Formula	Space group	System	Method	Result
AgInS2O8	C2/m, no. 12	-	HSE	density 3.962 g/cm³; mean distance to the nearest neighbour 1.589 Å; lattice constant a 8.403 Å; lattice constant b 5.334 Å; lattice constant c 7.776 Å; β of the conventional cell 86.19 °
SrMgZnGa2	I-4m2, no. 119	(110)-plane biaxial strain: -0.75%	mBEEF	density of states within about 0.2 eV of the Fermi level 0.395 states/eV per atom; energy relative to the unstrained cell -1.386 meV/atom; mean in-plane stress, positive in tension -1.141 GPa